GeO8Zr3 in #121, +0.8% biaxial strain parallel to (001) by rigid-ion Morse (force field) -> energy relative to the unstrained cell 2.699 meV/atom, mean in-plane stress, positive in tension 4.813 GPa
MoS6W2 in #156 by r2SCAN+D3(BJ) -> lowest optical phonon at the zone centre (negative if imaginary) 21.85 cm⁻¹
hexagonal close-packed zinc by LDA -> density of states within about 0.2 eV of the Fermi level 0.180 states/eV per atom
CaHgBiF in P4/nmm by PBEsol (remark: doubtful: the cell is unstable against strain in DFT) -> elastic constant C11 49.15 GPa, elastic constant C12 52.07 GPa, elastic constant C13 32.65 GPa, elastic constant C33 44.46 GPa, elastic constant C44 -48.52 GPa
Mg2O3Zn in #164, under biaxial strain of +2% in the (0001) plane, other dimensions fixed by PBEsol -> theoretical band gap 2.10 eV
MoSi3Ti3W2 in #107 by PET-MAD-S 1.6 (machine-learned potential) -> shear modulus (Hill average) 69.16 GPa, Young's modulus (Hill average) 181.3 GPa, elastic constant C11 258.0 GPa, elastic constant C12 117.7 GPa, elastic constant C13 111.7 GPa, elastic constant C33 239.4 GPa
copper iodide in #156, -2% biaxial strain parallel to (0001) by PBE+D3(BJ) -> mean electron effective mass 0.22 m_e; vs lab value: unstrained CuI (F-43m): electron mass 0.3 m_e (from emission band temperature shift, exciton-electron collision emission)
Ni in Fm-3m by LDA -> density of states within about 0.2 eV of the Fermi level 1.616 states/eV per atom, mean Fermi velocity 2.914 10⁵ m/s, spin polarisation near the Fermi level -78.54 %, shear modulus (Hill average) 113.9 GPa, Young's modulus (Hill average) 297.3 GPa, elastic constant C11 348.1 GPa; vs lab value: shear modulus 78 GPa (approximate value), Young's modulus 207 GPa, C11 250 GPa (298 K)
Mg2Nb2CrO8 in C2/c by r2SCAN -> largest spin moment on one atom 3.610 μB
Sn2Ge2Se5S3, sheet, -2.4% biaxial strain in its plane by HSE06@PBE -> theoretical band gap 0.81 eV
Si8Ti3Zr in #25 by LDA -> density of states within about 0.4 eV of the Fermi level 0.274 states/eV per atom
CoNi2Sn in #216 by revPBE (remark: not the ground state) -> density of states within about 0.2 eV of the Fermi level 1.467 states/eV per atom, mean Fermi velocity 2.137 10⁵ m/s, spin polarisation near the Fermi level -61.69 %, largest spin moment on one atom 1.163 μB
vacancy-ordered double perovskite cesium tin(IV) chloride, -3% biaxial strain parallel to (110) by PBE (remark: doubtful) -> hole mass (harmonic mean over directions) 2.023 m_e
CsLiOS in #156 by HSE06@PBE -> theoretical smallest direct gap 2.110 eV
S2Se2SnTi in #156 by r2SCAN+rVV10 -> theoretical band gap 0.33 eV
Pb2SnTiO6 in I4mm by PBEsol+U -> volume 13.0 Å³/atom